First-principles data

At the DFT (PBEsol) level, CoNi7Al8 [Pmmm] shows a net moment of 0.03 μB/atom.
According to BLYP, CrGeTe2 [Pnnm, orthorhombic] has a net moment of 1.00 μB/atom.
According to PBE+D3(BJ), WReS3Te [P3m1, trigonal] has a net moment of 0.05 μB/atom.
According to DFT (PBE), Nb4Co7Ge6 [Im-3m] has a net moment of 0.27 μB/atom.
According to DFT (PBEsol), cubic CsMnF3 [Pm-3m] has a net moment of 0.00 μB/atom.
According to DFT (PBE), intermetallic MnAlPb [P4/nmm, tetragonal] (constrained to the MnAlGe lattice) has a net moment of 0.56 μB/atom.
At the LDA (VWN) level, intermetallic ScMn6Sn6 [P6/mmm, hexagonal] (collinear AFM, moments changing sign from one (0001) plane to the next) shows a net moment of 0.00 μB/atom.
At the revPBE level, Ba2LaRu3O9 [P-3m1] shows a net moment of 0.28 μB/atom.